1. amorphous InGaZnO4 of low density (4.75 g/cm³), O atom (bonded to 1 In and 2 Ga; 2.80 Å from the defect) at an O vacancy holding one H (charge +1; as H on metal; the missing O was bonded to 2 In and 1 Ga; nearest metals Ga at 1.8 Å, In at 2.3 Å, In at 2.7 Å, Zn at 3.2 Å and In at 3.5 Å): r2SCAN (remark: such values missed their lab check; a learned potential made the glass) electric quadrupole coupling constant C_Q of the O-17 nucleus 5.52 MHz, electric field gradient asymmetry parameter 0.52